## monoclinic NaZrPO5 [C2/c], +2.4% biaxial strain in the (001) plane
HSE06+BSE results
median optical excitation energy: 8.857 eV

## orthorhombic Br3F [Cmc21], at 2 GPa
optPBE-vdW results
orientationally averaged effective hole mass (harmonic average): 1.810 m_e